Computed values

Calculations on Ag5Cu2Au (space group Pmm2) with mBEEF yield a D(E) averaged from about 0.4 eV below to about 0.4 eV above E_F of 0.269 states/eV per atom.